Crystal & Space group & Case & Theory & Result \\
\hline
TaWN2 & Cmc21 & - & HSEsol & near-Fermi-level density of states (DOS, window half-width ≈ 0.2 eV) 0.360 states/eV per atom \\
TiIr & Cmmm & - & optB86b-vdW & near-Fermi-level density of states (DOS, window half-width ≈ 0.2 eV) 0.794 states/eV per atom; mean Fermi speed 3.584 10⁵ m/s \\
tetragonal PtCaN & P4$_2$/mmc, no. 131 & +3% biaxial strain in the (110) plane & PBEsol & near-Fermi-level density of states (DOS, window half-width ≈ 0.2 eV) 0.285 states/eV per atom; strain energy 10.11 meV/atom; mean biaxial stress (tension positive) 3.143 GPa \\
Sc4Ga2CN & P-3m1 & - & AM05 & near-Fermi-level density of states (DOS, window half-width ≈ 0.2 eV) 0.489 states/eV per atom \\
rhombohedral TaScC$_2$ & R-3m, no. 166 & on the lattice of YTaC2 & r2SCAN & near-Fermi-level density of states (DOS, window half-width ≈ 0.2 eV) 0.132 states/eV per atom; unscreened plasma energy averaged over polarisation directions 3.535 eV; in-plane Drude plasma frequency 3.655 eV; c-axis unscreened plasma energy 3.281 eV; ρ$_{0λ}$ averaged over transport directions 27.96 10⁻¹⁶ Ω m²; in-plane ρ$_0$ × λ (⊥ c) 26.24 10⁻¹⁶ Ω m² \\
orthorhombic CuCo$_3$Pr$_2$B$_4$ & C222, no. 21 & - & PBEsol & near-Fermi-level density of states (DOS, window half-width ≈ 0.2 eV) 1.597 states/eV per atom; spin polarization near E$_F$ 75.64 %; maximum site-projected spin moment 1.859 μ_B \\
tetragonal AuZr$_4$Hf & P4/mmm, no. 123 & - & LDA+SOC & near-Fermi-level density of states (DOS, window half-width ≈ 0.2 eV) 1.148 states/eV per atom \\
LaRh2Ge2 & I4/mmm & - & LDA (VWN) & near-Fermi-level density of states (DOS, window half-width ≈ 0.2 eV) 0.546 states/eV per atom \\
trigonal ZrHf$_2$S$_3$Te$_3$ & P3m1, no. 156 & - & HSE06 & near-Fermi-level density of states (DOS, window half-width ≈ 0.2 eV) 0.169 states/eV per atom \\
CaLi2As2 & P-3m1 & on the lattice of CaCu2As2 & MS2 & near-Fermi-level density of states (DOS, window half-width ≈ 0.2 eV) 0.688 states/eV per atom \\
PdNb2S4Se2 & C2/m & -1% uniaxial strain along [010] & r2SCAN & near-Fermi-level density of states (DOS, window half-width ≈ 0.2 eV) 0.155 states/eV per atom \\
tetragonal AuIrTi$_4$ & P4/mmm, no. 123 & - & PBEsol & near-Fermi-level density of states (DOS, window half-width ≈ 0.2 eV) 0.498 states/eV per atom; Hill-averaged shear modulus G$_H$ 73.32 GPa; Young's modulus (Voigt–Reuss–Hill average) 192.0 GPa; elastic stiffness c11 276.3 GPa; elastic stiffness c12 105.4 GPa; elastic stiffness c13 143.5 GPa \\
tetragonal Ni$_8$Co & I4/mmm, no. 139 & - & HSE06 & near-Fermi-level density of states (DOS, window half-width ≈ 0.2 eV) 0.215 states/eV per atom; spin polarization near E$_F$ 6.78 %; maximum site-projected spin moment 2.230 μ_B \\
tetragonal Al$_4$CuIr & I422, no. 97 & - & r2SCAN & near-Fermi-level density of states (DOS, window half-width ≈ 0.2 eV) 0.329 states/eV per atom; unscreened plasma energy averaged over polarisation directions 5.767 eV; in-plane Drude plasma frequency 6.129 eV; c-axis unscreened plasma energy 4.965 eV; ρ$_{0λ}$ averaged over transport directions 12.02 10⁻¹⁶ Ω m²; in-plane ρ$_0$ × λ (⊥ c) 10.64 10⁻¹⁶ Ω m² \\
orthorhombic VTi$_2$Si$_2$Ge & Cmmm, no. 65 & - & LDA & near-Fermi-level density of states (DOS, window half-width ≈ 0.2 eV) 0.643 states/eV per atom \\
trigonal SnMo$_2$S$_6$ & P-3m1, no. 164 & - & PBEsol+SOC & near-Fermi-level density of states (DOS, window half-width ≈ 0.2 eV) 0.274 states/eV per atom \\
tetragonal YBa$_2$O$_4$ & I4/mmm, no. 139 & on the lattice of Ba2InO4 & AM05 & near-Fermi-level density of states (DOS, window half-width ≈ 0.2 eV) 1.157 states/eV per atom \\
trigonal NiSe$_2$ & P-3m1, no. 164 & -1.2% biaxial strain in the (0001) plane & rVV10 & near-Fermi-level density of states (DOS, window half-width ≈ 0.2 eV) 0.511 states/eV per atom; mean Fermi speed 4.728 10⁵ m/s; strain energy 2.724 meV/atom; mean biaxial stress (tension positive) -1.954 GPa \\
orthorhombic RuWV$_4$ & Cmmm, no. 65 & - & MS-PBEl & near-Fermi-level density of states (DOS, window half-width ≈ 0.2 eV) 0.494 states/eV per atom \\
rhombohedral ScLaPS & R3m, no. 160 & - & SCAN & near-Fermi-level density of states (DOS, window half-width ≈ 0.2 eV) 0.357 states/eV per atom; mean Fermi speed 6.344 10⁵ m/s \\
trigonal PtTiS$_3$Te & P3m1, no. 156 & - & LDA & near-Fermi-level density of states (DOS, window half-width ≈ 0.2 eV) 0.265 states/eV per atom \\
Sn3Ge3Pb2 & R3m & - & PBEsol & near-Fermi-level density of states (DOS, window half-width ≈ 0.2 eV) 0.135 states/eV per atom \\
A15 IrMo$_3$ & - & +2% uniaxial strain along [111], other dimensions held & TPSS & near-Fermi-level density of states (DOS, window half-width ≈ 0.2 eV) 1.173 states/eV per atom \\
hexagonal GaPt$_2$Zn$_4$Si & P-6m2, no. 187 & - & r2SCAN-L & near-Fermi-level density of states (DOS, window half-width ≈ 0.2 eV) 0.166 states/eV per atom \\
tetragonal Ga$_3$PdSr & I4mm, no. 107 & on the lattice of SrPdAl3 & HSE06 & near-Fermi-level density of states (DOS, window half-width ≈ 0.2 eV) 0.335 states/eV per atom \\
trigonal In$_4$NAs$_3$ & P3m1, no. 156 & - & TM & near-Fermi-level density of states (DOS, window half-width ≈ 0.2 eV) 0.092 states/eV per atom \\
ThCr2Si2-type Ni$_2$LaAs$_2$ & - & -0.75% biaxial strain in the (001) plane & HSE06 & near-Fermi-level density of states (DOS, window half-width ≈ 0.2 eV) 0.288 states/eV per atom; strain energy 1.241 meV/atom; mean biaxial stress (tension positive) -1.488 GPa \\
trigonal NbWC & P-3m1, no. 164 & - & PBEsol & near-Fermi-level density of states (DOS, window half-width ≈ 0.2 eV) 0.383 states/eV per atom; Hill-averaged shear modulus G$_H$ 153.9 GPa; Young's modulus (Voigt–Reuss–Hill average) 389.7 GPa; elastic stiffness c11 511.8 GPa; elastic stiffness c12 137.1 GPa; elastic stiffness c13 174.9 GPa \\
tetragonal InPt$_2$Mg & I4/mmm, no. 139 & +3% biaxial strain in the (001) plane, other dimensions held & r2SCAN & near-Fermi-level density of states (DOS, window half-width ≈ 0.2 eV) 0.381 states/eV per atom; mean Fermi speed 7.449 10⁵ m/s; strain energy 28.58 meV/atom; mean biaxial stress (tension positive) 8.352 GPa \\
hexagonal PdCaGe & P6$_3$/mmc, no. 194 & - & rev-vdW-DF2 & near-Fermi-level density of states (DOS, window half-width ≈ 0.2 eV) 0.512 states/eV per atom \\
hexagonal InFe & P6/mmm, no. 191 & - & HSE06 & near-Fermi-level density of states (DOS, window half-width ≈ 0.2 eV) 0.321 states/eV per atom; spin polarization near E$_F$ -33.55 %; maximum site-projected spin moment 2.919 μ_B \\
trigonal SnHfS$_3$Te & P3m1, no. 156 & on the lattice of TiSnS3Te & HSE06+D3(BJ) & near-Fermi-level density of states (DOS, window half-width ≈ 0.2 eV) 0.231 states/eV per atom \\